interface of InP with In₀.₅₆₂₅Al₀.₄₃₇₅As₀.₅P₀.₅, strained to AlAs₀.₉₃₇₅Sb₀.₀₆₂₅ (110) by HSE06 + SOC -> CBO (In₀.₅₆₂₅Al₀.₄₃₇₅As₀.₅P₀.₅ − InP) 0.301 eV, VBO (InP − In₀.₅₆₂₅Al₀.₄₃₇₅As₀.₅P₀.₅) 0.0768 eV, calculated band gap Eg of InP 1.40 eV, calculated band gap Eg of In₀.₅₆₂₅Al₀.₄₃₇₅As₀.₅P₀.₅ 1.78 eV